Q: What does rev-vdW-DF2 give for Mo(C6H6)2 on the 0.25 ML hcp-O (2×2) precovered Ru(0001) surface (undissociated, 0.99 molecules/nm²) (remark: not checked against measurements; partly dissociated, with a bond stretched by over 18%; at best metastable, as a reacted form is lower in r2SCAN+rVV10; a bond of the surface opens)?
A: The adsorption energy (negative if bound) is -1.69 eV.

Q: What does B2GP-PLYP-D3(BJ)//ωB97X-D3(BJ) give for the gas-phase ion-pair formation e⁻ + NbCl4(OSiMe3) → NbCl4⁻ + OSiMe3⁺ (rearranged) + e⁻ (remark: not checked against measurements)?
A: The thermochemical threshold energy at 0 K is 7.73 eV.

Q: What does r²SCAN with half a core hole give for an O atom (neighbours In at 2.01 Å (which has 6 O), In at 2.10 Å (5 O), In at 2.14 Å (6 O)) in amorphous In2O3 (a-In2O3) (pristine structure from quench run 5, 1 eV line broadening, absolute energy scale set by the measured peak of ZnO) (remark: not checked against measurements; a learned potential made the glass)?
A: The peak cross-section of the O K-edge absorption (1st of 2 peaks) is 1.02 Mb and the peak cross-section of the O K-edge absorption (2nd of 2 peaks) is 0.91 Mb.

Task: estimate the HISS result for an In vacancy near the interface of Al2O3 on cation-terminated In0.5Ga0.5As(001) (0.3 Å into the In0.5Ga0.5As from interface 2, the lower cation-terminated (001) face of In0.5Ga0.5As against Al2O3, at a site bonded to 2 As + 3 O) (remark: one site in one model; one charge is only metastable; includes a wider rearrangement of the stack; not converged with the cell's size; the same calculation in HSE06 missed its lab check).
Answer: transition level above valence band of In0.5Ga0.5As (-1/-2) 1.67 eV and transition level above valence band of In0.5Ga0.5As (-1/-3) 1.33 eV

Task: estimate the r²SCAN ΔSCF on HSE06 geometries result for an O atom (bonded to 1 H at 0.97 Å and 1 In at 2.09 Å with an angle of 106°; bonded to the added H; 2.6 Å into the amorphous InGa3Zn2O8 from the interface) at a Ga vacancy with added 3 H (charge 0; 2.5 Å into the amorphous InGa3Zn2O8 from the interface) in a stack of amorphous HfO2 on an amorphous InGa3Zn2O8 substrate (remark: atoms' shifts narrowly missed their lab check; one small model of the interface).
Answer: core-level O 1s binding-energy shift (relative to the mean line inside the amorphous InGa3Zn2O8 without the defect) 0.31 eV

Task: estimate the RPBE on rescaled r²SCAN geometries result for the Ti-S pair (Ti on Mo's site and S on Mo's site) in Mo (Im-3m) (108-site supercell, 4.30 Å apart, on lattice sites 4.46 Å apart, sharing 2 host neighbours) (remark: the same calculation in r2SCAN missed its lab check on indium's pairs in Cu and Ag).
Answer: binding energy (positive if they attract) -0.014 eV

Q: What does r²SCAN+rVV10 give for La,Gd-codoped polar orthorhombic (Pca2_1) Hf0.5Zr0.5O2 with La on 6.25% and Gd on 6.25% of the cation sites and compensating vacancies on 3.12% of the O sites (zero stress, single Hf14Zr14La2Gd2O62 SQS, homogeneous polarization switching via Pbcm, O ions crossing the cation planes)?
A: The mean travel of the anions relative to the cations is 0.774 Å and the effective charge of an anion over its travel is -2.01 e.

Task: estimate the binary-encounter-Bethe (BEB) theory on Hartree-Fock orbitals with an ωB97M-V threshold result for gaseous AsCl2(NHtBu) (name: (tert-butylamino)dichloroarsine) (remark: not checked against measurements).
Answer: total electron-impact ionization cross section at 10 eV 0.0966 Å²

Task: estimate the HSE06 on r²SCAN geometries result for an O atom (bonded to 2 In and 2 Ga at 1.95 to 2.25 Å) in amorphous indium-gallium oxide (1:5 In:Ga) (melt-quench model no. 4, without defects) (remark: such values missed their lab check; a learned potential made the glass).
Answer: quadrupole coupling C_Q of ¹⁷O 2.71 MHz

Q: What does LAK on r²SCAN geometries give for an In atom (bonded to 6 O; 3.27 Å from the defect) at interstitial H (charge -1; as H on metal; nearest metals Zn at 1.6 Å, Ga at 1.8 Å, In at 2.8 Å, In at 3.1 Å and In at 3.3 Å) in amorphous In-Ga-Zn-O (In:Ga:Zn = 2:1:2) (remark: such values missed their lab check, which had only other elements; a learned potential made the glass; usually not the lowest form at this charge; the sign means little, as η is near 1)?
A: The quadrupole coupling C_Q of ¹¹⁵In is -145 MHz.

Q: What does ωB97M-V/SMD//B3LYP-D4 give for the SiF3-SiH2OH + HO2⁻ reaction in water (Si–Si bond oxidation, silicon cluster model) (stepwise oxidation mechanism, 3 additional explicit waters, etchant concentration 1 mol/L) (remark: this method missed its lab check)?
A: The Gibbs energy barrier at 25 °C (largest rise from the reactants or any minimum reached first, even off the path) is 66.2 kJ/mol and the log10 of the Eyring rate per bond in s⁻¹ (25 °C, 1 mol/L of etchant) is 1.2.

Task: estimate the r2SCAN result for a Ga atom (bonded to 4 O; 3.44 Å from the defect) at interstitial H (charge +1; as a hydroxyl; nearest metals Ga at 2.4 Å, Ga at 2.5 Å, Ga at 2.7 Å, Ga at 3.1 Å and Ga at 3.4 Å) in amorphous gallium-zinc oxide (5:1 Ga:Zn) (remark: not checked against measurements; a learned potential made the glass; includes a lasting rearrangement of the glass; without the cell's charged background, about 0.2 eV higher per unit of positive charge; with the core hole its sign may differ).
Answer: initial-state Ga 1s binding-energy shift (relative to its element's mean in the defect-free film) -0.05 eV and initial-state Ga 1s binding-energy shift (relative to the same atom without the defect) -0.08 eV

Q: What does r²SCAN+rVV10 on r²SCAN geometries give for Rh_i in a-SiBCN:H (8% H) (charge state q = +1, arithmetic mean over cells) (remark: not checked against measurements; the glass is a bond-switching model; the guest binds to a flaw of the glass in some cells; charge or spin leaves the guest in some cells; an electronic state is unsure; a saddle is unconfirmed)?
A: The barrier to migrate 10 Å from its lowest site is 3.26 eV.

Task: estimate the r2SCAN result for the 16 O atoms (those within 4 Å of the defect) at an O vacancy with one H 2.6 Å away (charge -1; as H on metal; the missing O was bonded to 3 In; the metals nearest to the vacant site are In at 1.5 Å, In at 2.0 Å, In at 2.3 Å, Ga at 3.1 Å and Zn at 3.2 Å) in amorphous In-Ga-Zn-O (In:Ga:Zn = 2:3:1) (remark: not checked against measurements; a learned potential made the glass; metals trap two of the electrons, and in HSE06 such forms are almost never as stable as charge +1; without the cell's charged background, about 0.2 eV higher per unit of positive charge).
Answer: mean initial-state O 1s binding-energy shift (relative to the same atoms without the defect) -0.09 eV

Task: estimate the PBE0-D3(BJ)//ωB97X-D3(BJ) result for loss of the acac ligand from gas-phase Pt(OH)(acac) to give Pt(OH) (acac: acetylacetonato) (remark: not checked against measurements).
Answer: bond dissociation energy at 0 K 3.46 eV

Q: What does RPBE//r²SCAN+rVV10 give for the etch step (*O)SiF3 + CH3F(g) → *OCH3 + SiF4(g) (CH3F breaking the last Si-O back bond; once the site has reacted with 1 HF) on low-quartz SiO2 (0001) surface covered with geminal silanols at 9.7 OH groups per nm² (1.44 nm² supercell) (remark: not checked against measurements)?
A: The adsorption energy before reaction (negative if bound) is -0.04 eV and the reaction energy (from the separated reactants to the separated products, at the best site found) is -0.39 eV.

Task: estimate the r²SCAN+rVV10 result for the reaction O-H* + SiCl4 → O-SiCl3* + HCl (first ligand exchange) on hydroxylated wurtzite ZnO(0001), with 5.6 bridging OH per nm² (1.08 nm² cell) (remark: the polar slab has an unscreened field; the saddle covers only part of the step; so low a frequency is only rough).
Answer: lower bound on the transition state's imaginary frequency 143 cm-1

Q: What does HSE06 ΔSCF on r²SCAN geometries give for an O atom (of a hydroxyl; neighbours Ga at 1.98 Å (which has 4 O), Zn at 2.25 Å (5 O), In at 2.29 Å (6 O); H at 0.975 Å; 0.97 Å from the defect) at interstitial H (charge +1; as a hydroxyl; nearest metals Ga at 2.4 Å, Zn at 2.6 Å, Zn at 2.7 Å, In at 2.7 Å and Ga at 3.0 Å) in amorphous In-Ga-Zn-O (In:Ga:Zn = 2:1:3) (remark: a learned potential made the glass; without the cell's charged background, about 0.2 eV higher per unit of positive charge)?
A: The core-level O 1s binding-energy shift (relative to its element's mean in the defect-free film) is 1.87 eV.

Task: estimate the PBEsol on rescaled r²SCAN geometries result for C at a vacancy trap on the Ta sublattice of hexagonal TaB2 (P6/mmm) (3 B neighboring C, with off-lattice displacement of host B) (remark: not checked against measurements; the real crystal is probably full of vacancies, unlike this ideal one).
Answer: binding energy of interstitial C to the vacancy (positive if they attract, without zero-point energy) 1.23 eV and binding energy of interstitial C to the vacancy (positive if they attract, with zero-point energy from r2SCAN) 1.23 eV

Task: estimate the PBE0-D3(BJ) on r²SCAN+rVV10 geometries result for the reaction Zr-O + HCl → Zr-Cl + H-O of one molecule with one Zr-O bond in non-crystalline Zr2Al2O7 (at a representative 2.18 Å Zr–O bond, with the attacked Zr coordinated by 7 O, and the leaving O by 1 Al and 3 Zr at 99°, 99° and 131° to that bond) (remark: a learned potential made the glass; the molecule falls apart with no barrier; the attacked bond doesn't fully break).
Answer: computed gap of the cell at Γ (in the product) 5.91 eV

Q: What does r²SCAN ΔSCF give for the complex formed by a chlorine dopant on a sulfur site and a selenium dopant on a sulfur site in molybdenite (MoS2) (P6_3/mmc) (2H polytype, at the measured lattice, charge +1, atom: Se with 3 Mo at 2.52 Å and 6 S at 3.18 Å, part of the defect) (remark: such values missed their lab check, which had only other elements)?
A: The core-level Se 3d binding-energy shift (relative to Se on S's site at charge 0) is 0.47 eV, the initial-state part of the Se 3d shift (relative to Se on S's site at charge 0) is 0.47 eV and the final-state (screening) part of the Se 3d shift (relative to Se on S's site at charge 0) is 0.00 eV.

Task: estimate the r²SCAN+rVV10 result for one H2O molecule in non-crystalline Hf2Si2O5N2 (static, min.-energy site, 1 cell, d(center–nearest atom) = 2.15 Å in pristine glass, min. contact d(H···O) = 1.29 Å) (remark: a learned potential made the glass; for the intact gas, which may also react with the glass).
Answer: Bader charge of the molecule -0.03 e, longest bond length in the molecule 1.068 Å, largest displacement of an atom of the glass 0.29 Å and strain energy of the glass 0.74 eV

Q: What does ωB97M-V with measured sublimation enthalpies and rev-vdW-DF2's formation energy of the solid give for the reaction 9 MoO2Br2(g) + 13 SiCl4(g) + 26 H2(g) → Mo3Si(s) + 6 MoOBr3(g) + 12 SiO(g) + 52 HCl(g) (remark: this method missed its lab check)?
A: The reaction enthalpy at 298 K is 49.78 eV.

Q: What does PBEsol ΔSCF on r²SCAN+rVV10 geometries give for a Br atom (bonded to Ti) of intact adsorbed TiBr4 on Ir(111), with a quarter layer of O in fcc hollows (2×2) (coverage 0.98 per nm²) (remark: not checked against measurements; at best metastable, as a reacted form is lower; a bond of the surface opens)?
A: The core-level Br 3d5/2 binding-energy shift (relative to Br bonded to Ti in gaseous TiBr4, after adding the adsorbate-free surface's work function) is -1.86 eV.